First-principles data

With BEEF-vdW on rescaled rev-vdW-DF2 geometries, we obtain for Si-terminated ZrSi2(021) with subsurface interstitial N (axes c < a < b, the most weakly bound atom of an adsorbed layer of 4.9 N atoms/nm² (3 per cell), with the others left on the surface, most stable site up to 2.58 Å deep) (remark: the same calculation in rev-vdW-DF2 missed its lab check on pure metals) a relative energy vs. surface N of 0.20 eV. With RPBE on rescaled rev-vdW-DF2 geometries, we obtain for subsurface nitrogen occupying an interstitial position in Pt(111) (nitrogen overlayer of 10.6 atoms/nm² (5 per cell), most loosely bound atom at its most stable interstitial site within a depth of 2.15 Å, others left adsorbed) (remark: the same calculation in rev-vdW-DF2 missed its lab check on pure metals; reference state: metastable, as a structure with two adatoms bonded lies lower) a relative energy vs. surface N of 0.19 eV. Calculations on subsurface interstitial N under the stepped Ru(10-15) surface (the most weakly bound atom of an adsorbed layer of 4.9 N atoms/nm² (5 per cell), with the others left on the surface, most stable site up to 2.15 Å deep) with BEEF-vdW on rescaled rev-vdW-DF2 geometries (remark: the same calculation in rev-vdW-DF2 missed its lab check on pure metals) yield a relative energy vs. surface N of 1.23 eV.